With r2SCAN, we obtain for a (211)-oriented surface of orthorhombic Sc₂BiTe (space group Pbcm) an E_surf of 0.8 J/m2.
With r2SCAN+U, we obtain for the (010) surface of PbNi7Ta16O48 (space group P-1) an E_surf of 1.2 J/m2.
With r2SCAN, we obtain for a (11̄0)-oriented surface of triclinic Li₅Nb₆O₁₈ (space group P1) (remark: may be polar) an E_surf of 0.9 J/m2.
Calculations on the (01-15) surface of SrMgFe2Ti2(PO4)6 (space group R3) with r2SCAN+U (remark: perhaps lowered by a distortion) yield an E_surf of 0.7 J/m2.
Calculations on a (102)-oriented surface of orthorhombic TcFe₄ (space group Fmmm) with r2SCAN yield an E_surf of 2.7 J/m2.
Calculations on a (010)-oriented surface of orthorhombic Cu₂ZnSnSe₂S₂ (space group Fmm2) with r2SCAN+rVV10 (remark: may be polar) yield an E_surf of 0.6 J/m2.
Calculations on a (601̄)-oriented surface of monoclinic In₂Sn₅Bi₂ (space group C2/m) with RPBE yield an E_surf of 0.2 J/m2.
Calculations on the (100) surface of TaAu (space group P4/mmm) with r2SCAN yield an E_surf of 2.1 J/m2.
Calculations on a (011̄5)-oriented surface of rhombohedral Ag₂ZrTeO₆ (space group R3̄) with r2SCAN yield an E_surf of 1.1 J/m2.
With r2SCAN, we obtain for a (0001)-oriented surface of hexagonal NdPdAs (space group P6₃/mmc) an E_surf of 1.4 J/m2.
Calculations on a (303̄1)-oriented surface of hexagonal YPt₅ (space group P6/mmm) with r2SCAN yield an E_surf of 1.6 J/m2.
Calculations on a (001)-oriented surface of tetragonal Ta₂W₃ (space group I4/mmm) with r2SCAN yield an E_surf of 3.4 J/m2.